Calculated properties

Within PET-OMAD-S (machine-learned potential), niobium carbide (Nb$_2$C) (P$\bar{3}$m1) ([11$\bar{2}$0] axis strained uniaxially by -1.5%) is found to have an average volume per atom of 14 Å³ per atom.